DFT results

Task: estimate the CHGNet 0.3.0 (machine-learned potential) result for Al$_5$GaAs$_4$Sb$_2$ (space group #1) (-2% (100) biaxial strain).
Answer: strain energy 2.331 meV atom⁻¹ and mean in-plane stress σ$_∥$ (positive = tensile) -0.701 GPa